Task: estimate the B2GP-PLYP-D3(BJ)//ωB97X-D3(BJ) result for gaseous TaS (name: tantalum monosulfide) (remark: not checked against measurements; a ground state's spin is unsure).
Answer: vertical ionization energy 7.47 eV and adiabatic ionization energy 7.46 eV

Task: estimate the B2GP-PLYP-D3(BJ)//ωB97X-D3(BJ) result for gaseous In(SH)2 (name: bis(sulfanyl)indium) (remark: not checked against measurements).
Answer: vertical ionization energy 8.01 eV, adiabatic ionization energy 7.15 eV, vertical electron affinity 2.08 eV, adiabatic electron affinity 2.64 eV and anion vertical detachment energy 2.97 eV

Task: estimate the PBE0-D3(BJ)//ωB97X-D3(BJ) result for gaseous ReOCl3 (name: trichlorooxorhenium) (remark: not checked against measurements).
Answer: vertical ionization energy 9.04 eV, adiabatic ionization energy 8.82 eV, vertical electron affinity 2.30 eV, adiabatic electron affinity 2.53 eV and anion vertical detachment energy 2.87 eV

Q: What does PBE0-D3(BJ)//ωB97X-D3(BJ) give for gaseous Sn(OH)(dmap) (name: (1-dimethylamino-2-propoxo)(hydroxo)tin) (remark: not checked against measurements)?
A: The vertical ionization energy is 8.05 eV and the adiabatic ionization energy is 7.68 eV.

Q: What does PBE0-D3(BJ)//ωB97X-D3(BJ) give for gaseous SnCl3(OtBu) (name: (tert-butoxo)trichlorotin) (remark: not checked against measurements)?
A: The vertical ionization energy is 10.12 eV, the vertical electron affinity is 0.92 eV, the adiabatic electron affinity is 2.17 eV and the anion vertical detachment energy is 3.41 eV.

Q: What does CCSD(T)//ωB97X-D3(BJ) give for gaseous CoBr2 (name: cobalt dibromide) (remark: not checked against measurements)?
A: The vertical ionization energy is 10.22 eV, the vertical electron affinity is 2.59 eV, the adiabatic electron affinity is 2.62 eV and the anion vertical detachment energy is 2.73 eV.

Task: estimate the CCSD(T)//ωB97X-D3(BJ) result for gaseous IrO2(OH)2 (name: dihydroxodioxoiridium) (remark: not checked against measurements; a large triples correction).
Answer: vertical ionization energy 9.21 eV

Task: estimate the B2GP-PLYP-D3(BJ)//ωB97X-D3(BJ) result for gaseous SiClBr2I (name: dibromochloroiodosilane).
Answer: vertical ionization energy 9.95 eV and adiabatic ionization energy 9.68 eV

Q: What does ωB97M-V//ωB97X-D3(BJ) give for gaseous SiMe2F(NHSiMe3) (name: fluorodimethyl(trimethylsilylamino)silane) (remark: not checked against measurements)?
A: The vertical ionization energy is 9.35 eV and the adiabatic ionization energy is 8.59 eV.

Task: estimate the ωB97M-V//ωB97X-D3(BJ) result for gaseous GaCl(AsH3) (name: (arsine)chlorogallium) (remark: not checked against measurements).
Answer: vertical ionization energy 9.20 eV, adiabatic ionization energy 8.45 eV, vertical electron affinity 0.08 eV, adiabatic electron affinity 0.23 eV and anion vertical detachment energy 0.37 eV

Q: What does r2SCAN-D4//ωB97X-D3(BJ) give for gaseous MoCpMe(CO)3 (name: tricarbonyl(cyclopentadienyl)(methyl)molybdenum) (remark: not checked against measurements)?
A: The vertical ionization energy is 7.79 eV, the adiabatic ionization energy is 7.51 eV, the adiabatic electron affinity (the anion is rearranged) is 1.03 eV and the anion vertical detachment energy (the anion is rearranged) is 2.58 eV.

Task: estimate the ωB97M-V//ωB97X-D3(BJ) result for gaseous AsH2(SiMe3) (name: (trimethylsilyl)arsine) (remark: not checked against measurements).
Answer: vertical ionization energy 8.89 eV and adiabatic ionization energy 8.12 eV

Q: What does ωB97M-V//ωB97X-D3(BJ) give for gaseous GaMe3(NCMe) (name: (acetonitrile)trimethylgallium) (remark: not checked against measurements)?
A: The vertical ionization energy is 8.59 eV, the adiabatic ionization energy is 7.55 eV, the adiabatic electron affinity is 0.14 eV and the anion vertical detachment energy is 1.74 eV.

Task: estimate the PBE0-D3(BJ)//ωB97X-D3(BJ) result for gaseous SiHEt2 (name: diethylhydridosilicon) (remark: not checked against measurements).
Answer: vertical ionization energy 7.51 eV, adiabatic ionization energy 6.52 eV, vertical electron affinity 0.35 eV and anion vertical detachment energy 1.40 eV

Task: estimate the B2GP-PLYP-D3(BJ)//ωB97X-D3(BJ) result for gaseous Ru(allyl)2(cod) (name: bis(allyl)(1,5-cyclooctadiene)ruthenium) (remark: not checked against measurements; an electronic state is unsure).
Answer: vertical ionization energy 7.73 eV

Q: What does PBE0-D3(BJ)//ωB97X-D3(BJ) give for gaseous CH (name: methylidyne) (remark: not checked against measurements)?
A: The vertical ionization energy is 10.99 eV, the vertical electron affinity is 1.38 eV and the anion vertical detachment energy is 1.38 eV.

Q: What does r2SCAN-D4//ωB97X-D3(BJ) give for gaseous HfCl3Br (name: bromotrichlorohafnium) (remark: not checked against measurements)?
A: The vertical ionization energy is 10.76 eV, the adiabatic ionization energy is 10.74 eV, the vertical electron affinity is 0.56 eV, the adiabatic electron affinity is 1.16 eV and the anion vertical detachment energy is 2.29 eV.

Q: What does PBE0-D3(BJ)//ωB97X-D3(BJ) give for gaseous BH3(PMe3) (name: trihydrido(trimethylphosphine)boron) (remark: not checked against measurements)?
A: The vertical ionization energy is 9.77 eV and the adiabatic ionization energy is 8.55 eV.

Task: estimate the ωB97M-V//ωB97X-D3(BJ) result for gaseous CHI3 (name: triiodomethane).
Answer: vertical ionization energy 9.21 eV

Q: What does r2SCAN-D4//ωB97X-D3(BJ) give for gaseous Te(OH)(OMe) (name: hydroxo(methoxo)tellurium) (remark: not checked against measurements)?
A: The vertical ionization energy is 8.24 eV, the adiabatic ionization energy is 7.95 eV, the adiabatic electron affinity is 1.25 eV and the anion vertical detachment energy is 2.51 eV.

Q: What does CCSD(T)//ωB97X-D3(BJ) give for gaseous MeNHNH2 (name: methylhydrazine)?
A: The vertical ionization energy is 9.46 eV and the adiabatic ionization energy is 7.61 eV.

Task: estimate the r2SCAN-D4//ωB97X-D3(BJ) result for gaseous Ni(PF3)2 (name: bis(trifluorophosphine)nickel) (remark: not checked against measurements; the double hybrid and the other functionals disagree).
Answer: vertical ionization energy 8.50 eV, adiabatic ionization energy 7.85 eV, adiabatic electron affinity 1.18 eV and anion vertical detachment energy 1.37 eV

Task: estimate the ωB97M-V//ωB97X-D3(BJ) result for gaseous CHFClI (name: chlorofluoroiodomethane).
Answer: vertical ionization energy 9.93 eV and adiabatic ionization energy 9.84 eV

Task: estimate the CCSD(T)//ωB97X-D3(BJ) result for gaseous ScOF (name: fluorooxoscandium) (remark: not checked against measurements).
Answer: vertical ionization energy 10.17 eV, adiabatic ionization energy 9.46 eV, vertical electron affinity 1.19 eV, adiabatic electron affinity 1.30 eV and anion vertical detachment energy 1.31 eV